DFT results

Crystal; Symmetry; System; Method; Remark; ΔE relative to the Pmm2 ordered structure (44% unlike pairs) [meV per atom]
AlGaNAs; Pmm2; Pmm2 ordering, 67% unlike pairs; SCAN; doubtful: it includes the strain energy of another functional's geometry; -5.288